According to r²SCAN+rVV10//rev-vdW-DF2, F–Si bond scission of SiF* to F* + Si* over Mo(111) (remark: not checked against measurements) has a reaction energy for separately adsorbed reactants and products of -0.52 eV. At the RPBE//rev-vdW-DF2 level, the elementary step *O<sub>2</sub> → 2 *O on Ir(111) in the presence of 1.9 adsorbed EtCp per nm² (1.61 nm² cell) (remark: not checked against measurements) shows a reaction energy for separately adsorbed reactants and products of -1.74 eV. According to RPBE//rev-vdW-DF2, *CH<sub>3</sub>C(CH<sub>2</sub>)C(CH<sub>2</sub>)(CH<sub>3</sub>)O + *O → *CH<sub>3</sub>C(CH)C(CH<sub>2</sub>)(CH<sub>3</sub>)O + *OH on Ru(0001) (remark: not checked against measurements) has a reaction energy for separately adsorbed reactants and products of 0.51 eV. According to optB88-vdW//r²SCAN+rVV10, the reaction Si-H* + Hf(MeCp)2Me2 → Si-Me* + HfH(MeCp)2Me (Hf(MeCp)2Me2 = dimethylbis(methylcyclopentadienyl)hafnium) on Si(100)-(2×1) with H-Si-Si-H surface dimers (one H per dimer atom) (1.18 nm² cell) (remark: not checked against measurements) has a reaction energy with the products still adsorbed, referenced to the separated reactants of -0.84 eV, an overall reaction energy, separated reactants to separated products of -0.18 eV and a byproduct desorption energy, E<sub>des</sub> of 0.67 eV. According to RPBE//r²SCAN+rVV10, the etch step *WF2 + *F → WF3(g) (the W is an adatom, and takes F from the terrace) on W(110) with 3.5×10¹⁴ F/cm² on its terrace (1.13 nm² cell) (remark: not checked against measurements) has a reaction energy to the adsorbed products, before desorption of 0.87 eV and a reaction energy to the most stable adsorbed product state found of -0.10 eV. At the rev-vdW-DF2 level, SiClI<sub>2</sub>(ads) → SiI<sub>2</sub>(ads) + Cl(ads) on CoSi(100) with mixed Co/Si termination (remark: not checked against measurements) shows a reaction energy for separately adsorbed reactants and products of -0.19 eV. According to optB88-vdW//rev-vdW-DF2, the reaction Al(EtCp)(CH3)* → Al(CH3)* + (EtCp)* on Al/Co-terminated CoAl(110) (remark: this method puts whole depositions too far uphill) has a reaction energy for separately adsorbed reactants and products of -0.04 eV. At the RPBE//rev-vdW-DF2 level, the reaction Rh(acac)(CO)2* → Rh(CH3C(O)CHC(CH2)O)(CO)2* + H* on Rh(111) (acac: acetylacetonate) (remark: this method puts whole depositions too far uphill) shows a reaction energy for separately adsorbed reactants and products of -0.31 eV.